Computed values

Nb$_2$CaSrO$_6$ (space group Pmn2$_1$), +0.75% strain applied along the [010] axis / PBEsol+DMFT / largest lasting moment of a d shell in the paramagnet 0.222 μB / largest instantaneous moment of a d shell 1.497 μB / mass enhancement of the quasiparticles 1.272
Ni3S (space group C2/m), at 5 GPa / PBEsol+DMFT / largest lasting moment of a d shell in the paramagnet 0.168 μB / largest instantaneous moment of a d shell 1.023 μB / mass enhancement of the quasiparticles 1.667
W2VSnS8 (space group Imm2) / PBEsol+DMFT / largest lasting moment of a d shell in the paramagnet 0.955 μB / largest instantaneous moment of a d shell 1.938 μB / mass enhancement of the quasiparticles 2.066
Ba2TiMoO6 (space group Fm-3m) / PBEsol+DMFT / largest lasting moment of a d shell in the paramagnet 1.364 μB / largest instantaneous moment of a d shell 2.002 μB / mass enhancement of the quasiparticles 2.548
CoLaGe$_3$ (space group I4mm) / PBEsol+DMFT / largest lasting moment of a d shell in the paramagnet 0.102 μB / largest instantaneous moment of a d shell 1.369 μB / mass enhancement of the quasiparticles 1.134
Ni$_5$Fe$_3$ (space group P4/mmm) / PBEsol+DMFT / largest lasting moment of a d shell in the paramagnet 2.247 μB / largest instantaneous moment of a d shell 2.597 μB
TiSn2NbS8 (space group P3m1) / PBEsol+DMFT / largest lasting moment of a d shell in the paramagnet 0.228 μB / largest instantaneous moment of a d shell 1.683 μB / mass enhancement of the quasiparticles 1.167
BiMn$_2$Na$_3$O$_6$ (space group C2), biaxially strained by +2.25% in the (001) plane / PBEsol+DMFT / largest lasting moment of a d shell in the paramagnet 3.922 μB / largest instantaneous moment of a d shell 3.994 μB
NiCo6Ge (space group P-6m2), +0.75% biaxial strain in the (0001) plane / PBEsol+DMFT / largest lasting moment of a d shell in the paramagnet 0.687 μB / largest instantaneous moment of a d shell 1.566 μB / mass enhancement of the quasiparticles 2.089
Rh$_4$AlHf$_5$ (space group P4/mmm), pressure: 6 GPa / PBEsol+DMFT / largest lasting moment of a d shell in the paramagnet 0.068 μB / largest instantaneous moment of a d shell 1.237 μB / mass enhancement of the quasiparticles 1.049
BaSrRhSn (space group R3m) / PBEsol+DMFT / largest lasting moment of a d shell in the paramagnet 0.089 μB / largest instantaneous moment of a d shell 1.050 μB / mass enhancement of the quasiparticles 1.056
NiIrMnTa (space group Pmmm) / PBEsol+DMFT / largest lasting moment of a d shell in the paramagnet 1.690 μB / largest instantaneous moment of a d shell 2.492 μB / mass enhancement of the quasiparticles 3.153
Mo$_2$Ti$_2$C$_3$N (space group R$\bar{3}$m), in the unit cell of Ti$_2$Cr$_2$C$_3$N / PBEsol+DMFT / largest lasting moment of a d shell in the paramagnet 0.019 μB / largest instantaneous moment of a d shell 1.705 μB / mass enhancement of the quasiparticles 1.083
B19 AuTi / PBEsol+DMFT / largest lasting moment of a d shell in the paramagnet 0.503 μB / largest instantaneous moment of a d shell 1.726 μB / mass enhancement of the quasiparticles 1.532
Ru2PtMn (space group Pmmm) / PBEsol+DMFT / largest lasting moment of a d shell in the paramagnet 1.366 μB / largest instantaneous moment of a d shell 2.483 μB / mass enhancement of the quasiparticles 1.822
NiLaO$_6$Br (space group P312), in the unit cell of LaNiO$_6$I / PBEsol+DMFT / largest lasting moment of a d shell in the paramagnet 1.866 μB / largest instantaneous moment of a d shell 1.911 μB
MnGeO$_3$ (manganese metagermanate) (space group Cmcm) / PBEsol+DMFT (remark: not the ground state) / largest lasting moment of a d shell in the paramagnet 4.847 μB / largest instantaneous moment of a d shell 4.863 μB
RuW$_3$S$_4$ (space group P$\bar{1}$) / PBEsol+DMFT / largest lasting moment of a d shell in the paramagnet 0.234 μB / largest instantaneous moment of a d shell 1.468 μB / mass enhancement of the quasiparticles 1.143
Sn$_2$In$_3$Ni$_4$Sb (space group P3m1) / PBEsol+DMFT / largest lasting moment of a d shell in the paramagnet 0.043 μB / largest instantaneous moment of a d shell 0.964 μB / mass enhancement of the quasiparticles 1.173
Ag$_3$RuMg$_4$ (space group P4/mmm) / PBEsol+DMFT / largest lasting moment of a d shell in the paramagnet 0.266 μB / largest instantaneous moment of a d shell 1.341 μB / mass enhancement of the quasiparticles 1.228
TiTa (space group P4/nmm), biaxially strained by -3% in the (100) plane / PBEsol+DMFT / largest lasting moment of a d shell in the paramagnet 0.313 μB / largest instantaneous moment of a d shell 1.662 μB / mass enhancement of the quasiparticles 1.174
Al$_5$CoGd (space group P4/mmm) / PBEsol+DMFT / largest lasting moment of a d shell in the paramagnet 0.051 μB / largest instantaneous moment of a d shell 1.316 μB / mass enhancement of the quasiparticles 1.090
Co$_3$Ru$_4$Mo (space group Cmm2), pressure: 4.5 GPa / PBEsol+DMFT / largest lasting moment of a d shell in the paramagnet 0.366 μB / largest instantaneous moment of a d shell 1.774 μB / mass enhancement of the quasiparticles 1.445
TiZrSi$_2$Se$_2$ (space group P4mm) / PBEsol+DMFT / largest lasting moment of a d shell in the paramagnet 0.056 μB / largest instantaneous moment of a d shell 1.569 μB / mass enhancement of the quasiparticles 1.073